Simulation summary

crystal  symmetry  case  method  remark  a_iso(⁶⁷Zn) [MHz]  axial hyperfine parameter b(⁶⁷Zn) (where A∥ = a + 2b) [MHz]
InGaZnO4  P2/m  W on In's site next to Zn on Ga's site, Ga and Zn ordered in rows, charge +1, spin 1/2, on the In site with 6 O at a mean 2.19 Å, about C1 symmetry, nucleus: Zn with 5 O at 1.96 to 2.25 Å, part of the defect, 3.68 Å from the atom with the most spin  hybrid DFT (HSE06)  the isotropic part lacks core polarization  1.20  0.07
wurtzite ZnO  -  molybdenum substituting for zinc (Mo_Zn), charge +2, spin 1, about C3v symmetry, nucleus: Zn with 4 O at 1.96 to 2.03 Å, 3.45 Å from the atom with the most spin, mean of 3 alike  r²SCAN on HSE06 geometries  the isotropic part lacks core polarization  6.32  0.28